Simulation summary

* Cd2Zn2STe2Se (#6): r2SCAN+SOC mixing energy relative to Cd2Zn2STe3 and Cd2Zn2SSe3 in the Amm2 structure 15.61 meV per atom